In2TeSe2 (space group C2/m, no. 12)
functional: r²SCAN+rVV10
principal component of the electric field gradient at the tellurium site: 16.4 ×10²¹ V/m²
(V_xx − V_yy)/V_zz at the Te site: 0.27

RaSiN2 (space group Cmce, no. 64)
functional: r2SCAN
principal component of the electric field gradient at the radium site: 31.6 ×10²¹ V/m²
(V_xx − V_yy)/V_zz at the Ra site: 0.40
principal component of the electric field gradient at the silicon site: 1.61 ×10²¹ V/m²
(V_xx − V_yy)/V_zz at the Si site: 0.10

Li2YScS4 (space group P2/m, no. 10)
functional: r2SCAN
principal component of the electric field gradient at the yttrium site: 1.37 ×10²¹ V/m²
(V_xx − V_yy)/V_zz at the Y site: 0.69
principal component of the electric field gradient at the scandium site: 0.44 ×10²¹ V/m²
(V_xx − V_yy)/V_zz at the Sc site: 0.69
abs(C_Q) for Sc: 2.36 MHz
Sc NQR frequency ν_NQR (highest line): 0.480 MHz

La2GdAuO6 (space group P-1)
functional: r2SCAN
principal component of the electric field gradient at the lanthanum site: -6.58 ×10²¹ V/m²
(V_xx − V_yy)/V_zz at the La site: 0.67
abs(C_Q) for La: 32.8 MHz
La NQR frequency ν_NQR (highest line): 6.69 MHz
principal component of the electric field gradient at the gadolinium site: 28.5 ×10²¹ V/m²
(V_xx − V_yy)/V_zz at the Gd site: 0.20

CaZn4Sn3 (space group P4/mmm)
functional: r2SCAN
principal component of the electric field gradient at the calcium site: 0.19 ×10²¹ V/m²
(V_xx − V_yy)/V_zz at the Ca site: 0.00
abs(C_Q) for Ca: 0.186 MHz
Ca NQR frequency ν_NQR (highest line): 0.040 MHz
principal component of the electric field gradient at the zinc site: -1.82 ×10²¹ V/m²
(V_xx − V_yy)/V_zz at the Zn site: 0.48

Ag4InGa (space group Cmcm, no. 63)
functional: r2SCAN
principal component of the electric field gradient at the indium site: -5.21 ×10²¹ V/m²
(V_xx − V_yy)/V_zz at the In site: 0.90
abs(C_Q) for In: 97.3 MHz
In NQR frequency ν_NQR (highest line): 15.1 MHz
principal component of the electric field gradient at the gallium site: 2.16 ×10²¹ V/m²
(V_xx − V_yy)/V_zz at the Ga site: 0.38

KFePt3O8 (space group Cm, no. 8)
functional: r2SCAN
principal component of the electric field gradient at the potassium site: 3.02 ×10²¹ V/m²
(V_xx − V_yy)/V_zz at the K site: 0.46
abs(C_Q) for K: 4.40 MHz
K NQR frequency ν_NQR (highest line): 2.28 MHz
principal component of the electric field gradient at the iron site: -2.48 ×10²¹ V/m²
(V_xx − V_yy)/V_zz at the Fe site: 0.24

C14H12CuN4O4 (space group P21/c, no. 14)
functional: r²SCAN+rVV10
principal component of the electric field gradient at the copper site: -4.56 ×10²¹ V/m²
(V_xx − V_yy)/V_zz at the Cu site: 0.63
abs(C_Q) for Cu: 24.2 MHz
Cu NQR frequency ν_NQR (highest line): 12.9 MHz

K3La(BO3)2 (space group Pnnm, no. 58)
functional: r2SCAN
principal component of the electric field gradient at the lanthanum site: -2.80 ×10²¹ V/m²
(V_xx − V_yy)/V_zz at the La site: 0.33
abs(C_Q) for La: 14.0 MHz
La NQR frequency ν_NQR (highest line): 2.96 MHz
principal component of the electric field gradient at the boron site: 2.67 ×10²¹ V/m²
(V_xx − V_yy)/V_zz at the B site: 0.00

Ca4Ni3Cu (space group Pmm2, no. 25)
functional: r2SCAN
principal component of the electric field gradient at the copper site: 2.80 ×10²¹ V/m²
(V_xx − V_yy)/V_zz at the Cu site: 0.90
abs(C_Q) for Cu: 14.9 MHz
Cu NQR frequency ν_NQR (highest line): 8.37 MHz

MgSnSb (space group P21/m)
functional: r²SCAN+rVV10
principal component of the electric field gradient at the antimony site: 15.8 ×10²¹ V/m²
(V_xx − V_yy)/V_zz at the Sb site: 0.61
abs(C_Q) for Sb: 207 MHz
Sb NQR frequency ν_NQR (highest line): 58.4 MHz

Ta2Rh3 (space group Fdd2, no. 43)
functional: r2SCAN
principal component of the electric field gradient at the tantalum site: 8.95 ×10²¹ V/m²
(V_xx − V_yy)/V_zz at the Ta site: 0.29
abs(C_Q) for Ta: 686 MHz
Ta NQR frequency ν_NQR (highest line): 146 MHz

SrY(BO3)2 (space group R-3)
functional: r2SCAN
principal component of the electric field gradient at the strontium site: -2.78 ×10²¹ V/m²
(V_xx − V_yy)/V_zz at the Sr site: 0.00
abs(C_Q) for Sr: 20.5 MHz
Sr NQR frequency ν_NQR (highest line): 3.42 MHz
principal component of the electric field gradient at the yttrium site: -3.54 ×10²¹ V/m²
(V_xx − V_yy)/V_zz at the Y site: 0.00

CoNi5Ir6 (space group Immm, no. 71)
functional: r2SCAN
principal component of the electric field gradient at the cobalt site: 2.18 ×10²¹ V/m²
(V_xx − V_yy)/V_zz at the Co site: 0.09
abs(C_Q) for Co: 22.2 MHz
Co NQR frequency ν_NQR (highest line): 4.75 MHz

CaNiCuSi (space group R3m)
functional: r2SCAN
principal component of the electric field gradient at the silicon site: 4.96 ×10²¹ V/m²
(V_xx − V_yy)/V_zz at the Si site: 0.00

Sr2Ag3In4Ge (space group P-4m2)
functional: r2SCAN
principal component of the electric field gradient at the strontium site: 2.38 ×10²¹ V/m²
(V_xx − V_yy)/V_zz at the Sr site: 0.94
abs(C_Q) for Sr: 17.6 MHz
Sr NQR frequency ν_NQR (highest line): 2.71 MHz
principal component of the electric field gradient at the germanium site: -6.35 ×10²¹ V/m²
(V_xx − V_yy)/V_zz at the Ge site: 0.00